Computed values

Zn2Ga4Sn [C2/m] by r²SCAN => number of electrons in occupied 5s states per Sn atom 1.6, centre of gravity of the occupied Sn 5s states with respect to the Fermi energy -6.14 eV, number of electrons in occupied 5p states per Sn atom 2.0, centre of gravity of the occupied Sn 5p states with respect to the Fermi energy -3.78 eV
Na3ScPu2S6 [C2/m] by r²SCAN => number of electrons in occupied 3d states per Sc atom 1.5, number of electrons in occupied 6d states per Pu atom 2.0, number of electrons in occupied 5f states per Pu atom 5.3, barycentre of the filled part of the Pu 5f band referenced to the valence band edge Ev -0.61 eV, number of electrons in occupied 3p states per S atom 4.8, barycentre of the filled part of the S 3p band referenced to the valence band edge Ev -2.91 eV
Sr3In8Ge3 [Immm] by r²SCAN => number of electrons in occupied 5s states per In atom 1.2, centre of gravity of the occupied In 5s states with respect to the Fermi energy -5.58 eV, number of electrons in occupied 5p states per In atom 2.2, centre of gravity of the occupied In 5p states with respect to the Fermi energy -3.06 eV, number of electrons in occupied 4s states per Ge atom 1.6, centre of gravity of the occupied Ge 4s states with respect to the Fermi energy -7.78 eV
LaCoGe2 [Cmcm] by r²SCAN => number of electrons in occupied 5d states per La atom 2.2, centre of gravity of the occupied La 5d states with respect to the Fermi energy -2.66 eV, number of electrons in occupied 4f states per La atom 0.2, centre of gravity of the occupied La 4f states with respect to the Fermi energy -1.64 eV, number of electrons in occupied 3d states per Co atom 7.9, centre of gravity of the occupied Co 3d states with respect to the Fermi energy -1.67 eV
K2MnVF6 [Fm-3m] by r²SCAN+U => number of electrons in occupied 3p states per K atom 6.0, barycentre of the filled part of the K 3p band referenced to the valence band edge Ev -14.66 eV, number of electrons in occupied 3d states per Mn atom 5.2, barycentre of the filled part of the Mn 3d band referenced to the valence band edge Ev -3.72 eV, number of electrons in occupied 3d states per V atom 3.4, barycentre of the filled part of the V 3d band referenced to the valence band edge Ev -0.83 eV
Au2AgGa [P21/c] by r²SCAN => number of electrons in occupied 4p states per Ga atom 2.3, centre of gravity of the occupied Ga 4p states with respect to the Fermi energy -4.30 eV
La3Ga5 [Cmcm] by r²SCAN => number of electrons in occupied 4p states per Ga atom 2.0, centre of gravity of the occupied Ga 4p states with respect to the Fermi energy -2.16 eV
CaRuZn3 [Cmcm] by r²SCAN => number of electrons in occupied 4d states per Ru atom 7.8, centre of gravity of the occupied Ru 4d states with respect to the Fermi energy -2.42 eV, number of electrons in occupied 3d states per Zn atom 10, centre of gravity of the occupied Zn 3d states with respect to the Fermi energy -7.53 eV
Ca2ZnMnO5 [Cmc21] by r²SCAN+U => number of electrons in occupied 3d states per Zn atom 9.9, barycentre of the filled part of the Zn 3d band referenced to the valence band edge Ev -4.79 eV, number of electrons in occupied 3d states per Mn atom 4.8, barycentre of the filled part of the Mn 3d band referenced to the valence band edge Ev -4.18 eV, number of electrons in occupied 2p states per O atom 5.2, barycentre of the filled part of the O 2p band referenced to the valence band edge Ev -2.55 eV
BaSnRuO6 [P-31c] by r²SCAN => number of electrons in occupied 5p states per Ba atom 5.9, barycentre of the filled part of the Ba 5p band referenced to the valence band edge Ev -10.76 eV, number of electrons in occupied 5s states per Sn atom 0.6, barycentre of the filled part of the Sn 5s band referenced to the valence band edge Ev -6.21 eV, number of electrons in occupied 5p states per Sn atom 0.8, barycentre of the filled part of the Sn 5p band referenced to the valence band edge Ev -4.14 eV
K6TeBr4 [Cmcm] by r²SCAN+rVV10 => number of electrons in occupied 3p states per K atom 6.0, barycentre of the filled part of the K 3p band referenced to the valence band edge Ev -14.15 eV, number of electrons in occupied 5s states per Te atom 1.8, barycentre of the filled part of the Te 5s band referenced to the valence band edge Ev -9.12 eV, number of electrons in occupied 5p states per Te atom 5.4, barycentre of the filled part of the Te 5p band referenced to the valence band edge Ev -0.70 eV
YbPdAl [Pnma] by r²SCAN => number of electrons in occupied 3p states per Al atom 2.0, centre of gravity of the occupied Al 3p states with respect to the Fermi energy -2.73 eV
YSc2MgO [P4/mmm] by r²SCAN => number of electrons in occupied 4d states per Y atom 2.4, centre of gravity of the occupied Y 4d states with respect to the Fermi energy -1.49 eV, number of electrons in occupied 3d states per Sc atom 1.9, centre of gravity of the occupied Sc 3d states with respect to the Fermi energy -1.33 eV, number of electrons in occupied 2p states per O atom 4.9, centre of gravity of the occupied O 2p states with respect to the Fermi energy -6.50 eV
Rb2BaSnSb2 [Pmc21] by r²SCAN+rVV10 => number of electrons in occupied 4p states per Rb atom 6.0, barycentre of the filled part of the Rb 4p band referenced to the valence band edge Ev -12.73 eV, number of electrons in occupied 5p states per Ba atom 6.0, barycentre of the filled part of the Ba 5p band referenced to the valence band edge Ev -13.75 eV, number of electrons in occupied 5s states per Sn atom 1.7, barycentre of the filled part of the Sn 5s band referenced to the valence band edge Ev -7.03 eV
LiCuU2O2Se2 [P-4m2] by r²SCAN => number of electrons in occupied 2p states per O atom 4.6, barycentre of the filled part of the O 2p band referenced to the valence band edge Ev -5.77 eV, number of electrons in occupied 4p states per Se atom 4.8, barycentre of the filled part of the Se 4p band referenced to the valence band edge Ev -4.68 eV
Au7In2Bi [Cmmm] by r²SCAN => number of electrons in occupied 5d states per Au atom 9.7, centre of gravity of the occupied Au 5d states with respect to the Fermi energy -4.55 eV, number of electrons in occupied 5s states per In atom 1.3, centre of gravity of the occupied In 5s states with respect to the Fermi energy -5.79 eV, number of electrons in occupied 5p states per In atom 2.1, centre of gravity of the occupied In 5p states with respect to the Fermi energy -3.52 eV